Q: What does HSE06+D3(BJ) give for Pt₃TeS₂Se₃ [Cm]?
A: The N(E) within ~0.4 eV of EF is 0.101 states/eV per atom.

Q: What does MACE-MPA-0 (machine-learned potential) give for CoAsTe [P213]?
A: The Hill shear modulus is 71.67 GPa, the Young's modulus (Voigt–Reuss–Hill average) is 176.7 GPa, the elastic stiffness coefficient c11 is 219.7 GPa, the elastic stiffness coefficient c12 is 55.40 GPa, the elastic stiffness coefficient c44 is 65.42 GPa and the polycrystalline Poisson's ratio ν (Hill average) is 0.233.

Q: What does SevenNet-0 (machine-learned potential) give for MnFe₇Pt₃Ni₃ [P4mm]?
A: The E_f is -0.07 eV per atom.

Q: What does r²SCAN give for Ca2ScPd3As4 [P-4m2]?
A: The N(E) within ~0.4 eV of EF is 0.365 states/eV per atom.